Calculated properties

Crystal, Functional, Bulk modulus B0 [GPa]
NaCl-type barium polonide, r2SCAN+rVV10, 29